Formula	Symmetry	Case	Theory	Volume [Å³ per atom]
TaNbPt₄Al₆	I4/mmm	-	optPBE-vdW	15.8
ordered Mg₀.₂₅Cd₀.₇₅Te	P3m1	-	PET-OMat-S (machine-learned potential)	35.9
Ba2SeH2	P-3m1	-	r²SCAN+D4	27.2
Ti₂GaN MAX phase	-	-	DFT-PBEsol	12.7
Sn₂ZrTiS₄Se₄	C2/m	-	HSE06+D3(BJ)	22.2
HfSSe	P3m1	external pressure of 0.5 GPa	r²SCAN+D3(BJ)	23.4
BaZrN2	I-42d	-	DFT-PBEsol	18.9
AuAgIn₃Sn	Pmm2	external pressure of 3 GPa	DFT-r2SCAN	23.2